First-principles data

Nb-doped Cu(111) (one substitutional Nb in the topmost layer) / rev-vdW-DF2 / height of Nb above the clean surface's top atoms 0.13 Å / displacement of Nb from the lattice site 0.13 Å / distance from Nb to the nearest Cu 2.59 Å / Bader charge of Nb 0.88 e / largest displacement of a host atom 0.05 Å
H₃PO₄-induced splitting of AlCl₂(H₂O)-SbH₂ (AlSb model cluster) at its Al–Sb bond under aqueous conditions, with 3 extra explicit water molecules and 1 M etchant, route where the new group first attaches to the metal / r2SCAN-D4/SMD//B3LYP-D4 (remark: this method missed its lab check; the change with temperature is unreliable; the metal has fewer neighbors than in many solids, so may react far more easily than its film; the metal may hold too few waters; ωB97M-V's barriers on metals are below measured ones) / log10 of the Eyring rate per bond in s⁻¹ (80 °C, 1 mol/L of etchant) 7.7 / log10 of the Eyring rate per bond in s⁻¹ (160 °C, 1 mol/L of etchant) 7.3
GaAlAs2 (P-4m2) with C on 6.25% of the As sites (1.4×10²¹ cm⁻³), ordered alloy, periodic array of neutral dopants, at the undoped r2SCAN lattice, no spin-orbit coupling / LAK on r2SCAN geometries (remark: not checked against measurements) / dopant scattering potential for holes (rms matrix element times cell volume, between states 0.78 Å⁻¹ apart and 0.23 eV from the band edge) 53 eV Å³
hydroxyl-covered wurtzite-type ZnO(0001) bearing 5.6 bridge-bonded OH groups per square nanometer, surface O atom (bonded to Zn, and to Ta of the adsorbate; 0.6 Å above the adsorbate-free surface's top heavy atom) beside the adsorbed product of the step O-H* + Ta(NMe2)5 → O-Ta(NMe2)4* + HNMe2, at a coverage of 0.92/nm² / r2SCAN+rVV10 (remark: the slab has an unscreened polarization field; the product may have lower forms) / bond length O-Zn 1.91 Å / bond length O-Ta (to the adsorbate) 1.86 Å